When Cs2TlInTe2 (Pm) (1 + 1 superlattice) is calculated with DFT (r2SCAN), the formation energy is -0.78 eV/atom. We ran r2SCAN+rVV10 on Sn2BaF6 (No. 71) and found that its formation energy is -2.94 eV/atom. When GaAg3Ca (No. 107) is calculated with r2SCAN-L, the formation energy is -0.19 eV/atom. When ZnMoBa2N (No. 123) is calculated with DFT (r2SCAN) (remark: doubtful), the formation energy is -0.15 eV/atom. We ran DFT (r2SCAN) on SiGe13 (No. 119) and found that its formation energy is 0.00 eV/atom. We ran SevenNet-l3i5 (machine-learned potential) on Ru3NbSi4 (No. 146) and found that its formation energy is -0.61 eV/atom. We ran DFT (r2SCAN) on Mg3CaAsSe2Cl (No. 71) and found that its formation energy is -1.50 eV/atom. We ran DFT (LDA) on SrSnS2 (Pm) and found that its formation energy is -1.44 eV/atom. We ran RPA@PBEsol on TiAu2 (I4/mmm) (remark: doubtful: it includes the strain energy of another functional's geometry) and found that its formation energy is -0.47 eV/atom. We ran DFT-PBEsol on GaPd2Mg (No. 123) and found that its formation energy is -0.70 eV/atom. We ran DFT (r2SCAN) on Sr6Mg3Zn2Cu (Cmmm) and found that its formation energy is -0.05 eV/atom. We ran DFT (r2SCAN) on AlGaIn2As4 (No. 156) and found that its formation energy is -0.43 eV/atom.